Computed values

| Formula | Symmetry | System | Functional | Remark | Result |
|---|---|---|---|---|---|
| Ga₄Al₂N₅P | Cm | C_P, 1 in every 6 substituted | HSE12s | doubtful: the cells may be in different spin or electronic states, so their differences needn't come from the stated change | computed widest DOS gap near the Fermi level EF 0.479 eV |
| CdBi₂PbO₆ | R3 | F_O (site 1 of 2), 1 in every 24 substituted | WC | doubtful: it includes the strain energy of another functional's geometry | ΔE_sub -0.30 eV |
| IrB | Pnma | (010) surface, 3.8 Å film | DFT-PBEsol | - | work function φ 5.23 eV |
| MgZn₃Ag₂F₁₀ | Cm | - | DFT-PBEsol | - | formation energy per atom -2.13 eV atom⁻¹ |